Simulation summary

With HSE06-D3(BJ) on r2SCAN+rVV10 geometries, we obtain for a parallel bilayer of GaSe-type AlS on PtS2 sliding from AbC AbbA to AbC BccB stacking (stacking notation starts at the bottom, capitals mark anions, common in-plane lattice imposed on the layers) (remark: not checked against measurements) a change in the electrostatic potential discontinuity, top-side minus bottom-side vacuum of -95.4 mV and a switchable out-of-plane polarization P_2D (half the absolute change in dipole per area) of 0.422 pC/m.
With HSE06-D3(BJ) on r2SCAN+rVV10 geometries, we obtain for a bilayer of H-WSTe (Te-W-S from the bottom) on H-WSTe (S-W-Te from the bottom) sliding from AbA BcB to AbA CaC stacking (sites lettered from the bottom, anions in capitals) (remark: not checked against measurements) a change in the electrostatic potential discontinuity, top-side minus bottom-side vacuum of 33.7 mV and a switchable out-of-plane polarization P_2D (half the absolute change in dipole per area) of 0.149 pC/m.
Calculations on a bilayer of PtSSe (S-Pt-Se from the bottom) sliding from AbC AbC to AbC BcA stacking (site order: bottom to top, uppercase = anion) with HSE06-D3(BJ) on r2SCAN+rVV10 geometries (remark: not checked against measurements) yield a change in the electrostatic potential discontinuity, top-side minus bottom-side vacuum of 70.7 mV and a switchable out-of-plane polarization P_2D (half the absolute change in dipole per area) of 0.313 pC/m.